First-principles data

Crystal  Case  Theory  Ta-Br distance (breaking bond) [Å]  Ta-Br Mayer bond order (breaking bond)  H-F distance (breaking bond) [Å]  H-F Mayer bond order (breaking bond)  Ta-F distance (forming bond) [Å]  Ta-F Mayer bond order (forming bond)
TaBr3F2 + HF → TaBr2F3 + HBr protolysis transition state in the gas phase  singlet path  ωB97X-D3(BJ)  2.75  0.51  1.24  0.34  2.07  0.58